- CaY3Ru2 (P4/mmm): r2SCAN meta-GGA Im ε_inter at ħω = 0.5 eV 54, Im ε_inter at ħω = 0.75 eV 31, Im ε_inter at ħω = 1 eV 27, Im ε_inter at ħω = 1.25 eV 23, Im ε_inter at ħω = 1.5 eV 19, Im ε_inter at ħω = 2 eV 12
- TaWMo (P3m1): r2SCAN meta-GGA Im ε_inter at ħω = 0.5 eV 60, Im ε_inter at ħω = 0.75 eV 40, Im ε_inter at ħω = 1 eV 36, Im ε_inter at ħω = 1.25 eV 34, Im ε_inter at ħω = 1.5 eV 30, Im ε_inter at ħω = 2 eV 24
- Sr2RhPdH6 (I4/mmm): r2SCAN meta-GGA Im ε_inter at ħω = 3 eV 1.7, Im ε_inter at ħω = 5 eV 2.4
- rock salt ScO: r2SCAN meta-GGA Im ε_inter at ħω = 3 eV 0.67, Im ε_inter at ħω = 5 eV 0.11
- ZnCo2Mo (Fm-3m): r2SCAN meta-GGA Im ε_inter at ħω = 0.5 eV 31, Im ε_inter at ħω = 0.75 eV 29, Im ε_inter at ħω = 1 eV 21, Im ε_inter at ħω = 1.25 eV 18, Im ε_inter at ħω = 1.5 eV 30, Im ε_inter at ħω = 2 eV 59
- La3IrGa3Sn2 (P-62m): r2SCAN meta-GGA Im ε_inter at ħω = 3 eV 19, Im ε_inter at ħω = 5 eV 8.2
- NiYGe (Pnma): r2SCAN meta-GGA Im ε_inter at ħω = 3 eV 12, Im ε_inter at ħω = 5 eV 9.0
- Ga2AuNiLa (P4/nmm): r2SCAN meta-GGA Im ε_inter at ħω = 0.5 eV 93, Im ε_inter at ħω = 0.75 eV 48, Im ε_inter at ħω = 1 eV 34, Im ε_inter at ħω = 1.25 eV 24, Im ε_inter at ħω = 1.5 eV 19, Im ε_inter at ħω = 2 eV 16
- Sn2AuLa (Immm): r2SCAN meta-GGA Im ε_inter at ħω = 3 eV 17, Im ε_inter at ħω = 5 eV 6.4
- NiMnLiGe (F-43m): r2SCAN meta-GGA Im ε_inter at ħω = 3 eV 15, Im ε_inter at ħω = 5 eV 12
- GaCs3Te4 (Imm2): r2SCAN+rVV10 Im ε_inter at ħω = 0.5 eV 4.9, Im ε_inter at ħω = 0.75 eV 1.4, Im ε_inter at ħω = 1 eV 0.80, Im ε_inter at ħω = 1.25 eV 0.32, Im ε_inter at ħω = 1.5 eV 1.4, Im ε_inter at ħω = 2 eV 0.71
- PdTeSe (Pmn21): r2SCAN meta-GGA Im ε_inter at ħω = 0.5 eV 71, Im ε_inter at ħω = 0.75 eV 57, Im ε_inter at ħω = 1 eV 30, Im ε_inter at ħω = 1.25 eV 20, Im ε_inter at ħω = 1.5 eV 19, Im ε_inter at ħω = 2 eV 13